Computed values

Crystal & Method & Chlorine adatom adsorption energy Ead predicted by an ML potential on its own relaxed structure [eV] & OH adsorption energy from relaxation with a machine-learned potential [eV] & ΔE_ads(Cl) − ΔE_ads(OH) (MLIP energies, MLIP-relaxed geometry) [eV] \\
\hline
L21-Ni2TiAl(110) slab & learned potential, on a structure that it relaxed and DFT didn't & -2.30 & -1.46 & -0.84 \\